Simulation summary

| formula | symmetry | system | functional | lateral strain normal to both the tensile axis and [011̄] at 15% elongation [%] | lateral strain normal to both the tensile axis and [011̄] at 17.5% elongation [%] | lateral strain normal to both the tensile axis and [011̄] at 19.1% elongation [%] | lateral strain normal to both the tensile axis and [011̄] at 20% elongation [%] | lateral strain normal to both the tensile axis and [011̄] at 21.2% elongation [%] | lateral strain normal to both the tensile axis and [011̄] at 22.5% elongation [%] |
|---|---|---|---|---|---|---|---|---|---|
| GaSb | F-43m | in tension along [211], other stresses relaxed | r2SCAN meta-GGA | -2.7 | -3.2 | -3.4 | -3.5 | -3.8 | -3.8 |